Calculated properties

At the RPBE on r2SCAN geometries level, Zr on Ru's site in amorphous Ru80P20 (mean over sites) (remark: the same calculation in r2SCAN missed its lab check; a learned potential made the glass; other atoms move most in some hops; some hops end in hardly any well; only 2 sites gave a value; sites were chosen for an easy hop of the host's atom) shows an activation energy of the vacancy hop relative to Ru's own (barrier difference less binding) of -0.90 eV.
At the DFT-r2SCAN level, Ga substituted at the Ru position in non-crystalline Ru$_{50}$Ti$_{50}$ (mean of the per-site values) (remark: this method missed its lab check; a learned potential made the glass; sites were chosen for an easy hop of the host's atom) shows an activation energy of the vacancy hop relative to Ru's own (barrier difference less binding) of -0.15 eV.